arsenic vacancy near the interface of (110)-oriented GaAs with HfO2, interface 1, upper (110) surface of GaAs adjoining HfO2: site 0.9 Å within GaAs, bonded to 3 Ga + 1 Hf / HSE (remark: one site in one model; a metastable level; includes a wider rearrangement of the stack; not converged with the cell's size; this method missed its lab check) / defect transition level above the valence band of GaAs for charge +1 → 0, without lattice relaxation after the transition: 1.41 eV / relaxation energy after the vertical transition from charge +1 to 0: 0.59 eV / defect transition level above the valence band of GaAs for charge 0 → +1, without lattice relaxation after the transition: 0.00 eV / relaxation energy after the vertical transition from charge 0 to +1: 0.83 eV / configuration-coordinate difference ΔQ between the +1 and 0 charge states: 6.0 amu^½ Å